First-principles data

Task: estimate the r²SCAN result for V migration by the interstitial mechanism in zinc-blende GaP (space group F-43m) (path: the lowest for long-range travel, charge 0) (remark: not checked against measurements).
Answer: migration energy E_m at ΔV/V_0 = -1.5% (hydrostatic) 0.966 eV, migration energy E_m at ΔV/V_0 = +1.5% (hydrostatic) 0.819 eV, diffusion barrier with -2% equibiaxial strain applied in the (001) plane (most favourable orientation) 1.003 eV, diffusion barrier with +2% equibiaxial strain applied in the (001) plane (most favourable orientation) 0.779 eV, activation energy for migration in the most favorable orientation, uniaxially stressed along [110] to -1% strain 0.902 eV and activation energy for migration in the most favorable orientation, uniaxially stressed along [110] to +1% strain 0.851 eV

Q: What does r²SCAN give for diffusion of the F_O-V_O complex in zirconium silicate (space group I41/amd) (path: the lowest for long-range travel, charge +1) (remark: a rival form or path lies close; not checked against measurements)?
A: The migration energy E_m at ΔV/V_0 = -1.5% (hydrostatic) is 4.117 eV, the migration energy E_m at ΔV/V_0 = +1.5% (hydrostatic) is 4.059 eV, the migration energy at -2% biaxial strain in the (001) plane is 4.070 eV, the migration energy at +2% biaxial strain in the (001) plane is 3.952 eV, the activation energy for migration in the most favorable orientation, uniaxially stressed along [100] to -1% strain is 4.070 eV and the activation energy for migration in the most favorable orientation, uniaxially stressed along [100] to +1% strain is 4.035 eV.

Task: estimate the r²SCAN result for Pd migration by the interstitial mechanism in HfSiO4 (space group I41/amd) (path: the lowest for long-range travel along one line, charge +2) (remark: not checked against measurements).
Answer: migration energy E_m at ΔV/V_0 = -1.5% (hydrostatic) 0.885 eV, migration energy E_m at ΔV/V_0 = +1.5% (hydrostatic) 0.875 eV, migration energy at -2% biaxial strain in the (001) plane 0.948 eV, migration energy at +2% biaxial strain in the (001) plane 0.807 eV, activation energy for migration in the most favorable orientation, uniaxially stressed along [100] to -1% strain 0.912 eV and activation energy for migration in the most favorable orientation, uniaxially stressed along [100] to +1% strain 0.877 eV